Calculated properties

[DFT-PBEsol] rhombohedral Pb7S5Se2 in R3m, rhombohedral: hole conductivity effective mass (directional harmonic mean) = 0.803 m₀, elastic tensor component C11 = 61.82 GPa, elastic tensor component C12 = 55.53 GPa, elastic tensor component C13 = 6.79 GPa, elastic tensor component C33 = 21.86 GPa